Simulation summary

NbCuGe in I4/mmm was studied in r2SCAN, where its electron occupation of the 4d subshell per niobium atom equals 4.4, its occupied Nb 4d band center relative to the Fermi level equals -2.76 eV, its electron occupation of the 3d subshell per copper atom equals 9.7, its occupied Cu 3d band center relative to the Fermi level equals -3.89 eV, its electron occupation of the 4s subshell per germanium atom equals 1.3 and its occupied Ge 4s band center relative to the Fermi level equals -10.07 eV.
Within r2SCAN, Ni₅PdTe₈ in No. 216 is found to have an electron occupation of the 5p subshell per tellurium atom of 4.2 and an occupied Te 5p band center relative to the Fermi level of -3.84 eV.
Within r²SCAN+rVV10, La₂NI₃ in No. 12 is found to have an electron occupation of the 5d subshell per lanthanum atom of 1.7, an occupied La 5d band centre relative to the VBM of -2.03 eV, an electron occupation of the 4f subshell per lanthanum atom of 0.2, an occupied La 4f band centre relative to the VBM of -0.77 eV, an electron occupation of the 2p subshell per nitrogen atom of 3.9 and an occupied N 2p band centre relative to the VBM of -0.74 eV.
Within r2SCAN, Mn2Co2IrPtGa2 in P-4m2 is found to have an electron occupation of the 3d subshell per manganese atom of 5.6, an occupied Mn 3d band center relative to the Fermi level of -2.41 eV, an electron occupation of the 3d subshell per cobalt atom of 7.9, an occupied Co 3d band center relative to the Fermi level of -1.72 eV, an electron occupation of the 5d subshell per iridium atom of 8.1 and an occupied Ir 5d band center relative to the Fermi level of -3.09 eV.
Within r2SCAN, Tl3RuBr2F6 in C2/m is found to have an electron occupation of the 6s subshell per thallium atom of 1.9, an occupied Tl 6s band center relative to the Fermi level of -3.76 eV, an electron occupation of the 6p subshell per thallium atom of 0.5, an occupied Tl 6p band center relative to the Fermi level of -2.71 eV, an electron occupation of the 4d subshell per ruthenium atom of 5.3 and an occupied Ru 4d band center relative to the Fermi level of -5.92 eV.
BaSr₆Mg₆ in No. 71 was studied in r2SCAN, where its electron occupation of the 5p subshell per barium atom equals 6.0 and its occupied Ba 5p band center relative to the Fermi level equals -14.74 eV.
Within r²SCAN+rVV10, Pb4I3Br5 in P3m1 is found to have an electron occupation of the 6s subshell per lead atom of 2.0, an occupied Pb 6s band centre relative to the VBM of -6.59 eV, an electron occupation of the 6p subshell per lead atom of 1.5, an electron occupation of the 5p subshell per iodine atom of 5.2, an occupied I 5p band centre relative to the VBM of -1.23 eV and an electron occupation of the 4p subshell per bromine atom of 5.4.
Rb₂CdO₂ in No. 60 was studied in r2SCAN, where its electron occupation of the 4p subshell per rubidium atom equals 6.0, its occupied Rb 4p band centre relative to the VBM equals -10.55 eV, its electron occupation of the 4d subshell per cadmium atom equals 10, its occupied Cd 4d band centre relative to the VBM equals -6.68 eV, its electron occupation of the 2p subshell per oxygen atom equals 5.3 and its occupied O 2p band centre relative to the VBM equals -1.01 eV.
Sr₄PSe₂Cl in No. 139 was studied in r²SCAN+rVV10, where its electron occupation of the 3p subshell per phosphorus atom equals 5.0, its occupied P 3p band centre relative to the VBM equals -0.60 eV, its electron occupation of the 4p subshell per selenium atom equals 5.4, its occupied Se 4p band centre relative to the VBM equals -2.30 eV, its electron occupation of the 3p subshell per chlorine atom equals 5.8 and its occupied Cl 3p band centre relative to the VBM equals -5.17 eV.
Within r2SCAN, Cs₂Rb₅Au₃O₂ in No. 139 is found to have an electron occupation of the 5p subshell per cesium atom of 6.0, an occupied Cs 5p band centre relative to the VBM of -9.29 eV, an electron occupation of the 4p subshell per rubidium atom of 6.0, an occupied Rb 4p band centre relative to the VBM of -11.52 eV, an electron occupation of the 5d subshell per gold atom of 10 and an occupied Au 5d band centre relative to the VBM of -3.36 eV.
Within r2SCAN, YGa3Al2 in C2/c is found to have an electron occupation of the 4d subshell per yttrium atom of 2.1, an occupied Y 4d band center relative to the Fermi level of -2.38 eV, an electron occupation of the 4s subshell per gallium atom of 1.0, an occupied Ga 4s band center relative to the Fermi level of -6.63 eV, an electron occupation of the 4p subshell per gallium atom of 2.1 and an occupied Ga 4p band center relative to the Fermi level of -3.55 eV.
KBa₂IrO₄ in No. 139 was studied in r2SCAN, where its electron occupation of the 2p subshell per oxygen atom equals 5.1 and its occupied O 2p band centre relative to the VBM equals -3.49 eV.